DFT results

hexagonal Cu6Y6Te2Se (P-62m, #189)
functional: DFT (PBEsol)
atomic volume: 21.8 Å^3/atom